Simulation summary

sinoite (Si2N2O), bismuth at the silicon position (Bi_{Si}), M_tot = 0 μ_B at q = +1, M_tot = 1 μ_B at q = 0 by hybrid DFT (HSE06) (remark: such values missed their lab check) => relaxation energy (charge +1, from the geometry of charge 0) 1.15 eV, Huang Rhys factor (charge +1, from the geometry of charge 0) 43, effective phonon energy (charge +1, along the +1/0 configuration coordinate) 22 meV, relaxation energy (charge 0, from the geometry of charge +1) 1.19 eV, Huang Rhys factor (charge 0, from the geometry of charge +1) 41, effective phonon energy (charge 0, along the +1/0 configuration coordinate) 24 meV
P_In near the interface of pseudomorphic In0.5Ga0.5As on InP(001), in the InP, 1.0 Å away from interface 1, site bonded to 2 arsenic and 2 phosphorus atoms by HISS (remark: one site in one model; one charge is only metastable; the same calculation in HSE06 missed its lab check) => transition level above valence band of In0.5Ga0.5As (0/-1) 1.37 eV